DFT results

a-ZnSnO₃, reaction Zn-O + HF → Zn-F + H-O of one molecule with one Zn-O bond, at one 2.07 Å bond picked for a low transition state, with the attacked Zn bonded to 4 O, and the leaving O to 3 Zn and 1 Sn at angles of 97°, 111° and 125° to the bond, in the product / r2SCAN+rVV10 (remark: a learned potential made the glass; other bonds change too; the molecule falls apart with no barrier) / distance from the attacked Zn to the leaving O 3.86 Å / distance from the attacked Zn to the molecule's F 2.25 Å / distance from the molecule's F to the transferred H 1.39 Å / distance from the leaving O to the transferred H 1.03 Å